Computed values

When a neutral Mg-on-Al antisite in MgInAl (space group I4mm) (27-atom cell, from the pure elements) is calculated with PBEsol, the E_form is -0.3 eV.
We ran PBEsol on trigonal Hf₉Zr₁₃Ta₂N₂₄ (space group P3) (well-separated dopants) and found that its average DOS within approximately ±0.4 eV of the Fermi level is 0.271 states/eV per atom.
When tetragonal Mo₂IrCo (space group P4/mmm) is calculated with PBEsol, the elastic stiffness constant C13 is 218.6 GPa, the elastic stiffness constant C33 is 487.6 GPa, the elastic stiffness constant C44 is 201.9 GPa, the ν (Hill average) is 0.276, the isotropic aggregate VP is 6.224 km/s and the transverse acoustic velocity vT in polycrystalline form is 3.464 km/s.
When a neutral rhodium-on-tin antisite defect in tetragonal CrRh₂Sn (space group I4/mmm) (pure-element reservoirs, 32-atom supercell) is calculated with SevenNet-0 (machine-learned potential), the E_form is 1.3 eV.